With PET-OMat-S (machine-learned potential), we obtain for rhombohedral Mn2CuCdSb2 (R3m, no. 160) an enthalpy of formation of 0.25 eV per atom.
Calculations on Ga4C3 (R-3m) with PET-OMAD-S (machine-learned potential) yield an enthalpy of formation of 0.51 eV per atom.
Calculations on monoclinic AlNbAs2Cl2 (P2/m, no. 10) with PET-OMat-S (machine-learned potential) (remark: doubtful: it includes the strain energy of another functional's geometry) yield an enthalpy of formation of -0.51 eV per atom.
Calculations on L11 PtAg (R-3m) with MACE-MPA-0 (machine-learned potential) yield an enthalpy of formation of -0.05 eV per atom.